Computed values

Compound; Symmetry; Case; Method; Remark; Result
wolframite-type NiMoO₄; P2/c; Re substitutional on Ni (Re_{Ni}), on 1 of 4 sublattice sites; GGA-PBEsol; "not the ground state; doubtful: the moment doesn't fit the electron count, so bands are partly filled on this k-mesh"; "net spin moment of the cell 2.642 μB; largest spin moment on one atom 1.242 μB"
LaCo₂SiP; I4mm; -; DFT-LDA; -; "density of states within about 0.2 eV of the Fermi level 0.647 states/eV per atom; spin polarisation near the Fermi level 22.24 %; largest spin moment on one atom 0.563 μB"
(001)-oriented RhIn₄ surface; P4/mmm; 12.0 Å thin film; WC; doubtful; density of states within about 0.2 eV of the Fermi level 0.482 states/eV per atom
Pd₆CuAl₂; Fmmm; -; HSE; -; density of states within about 0.2 eV of the Fermi level 0.249 states/eV per atom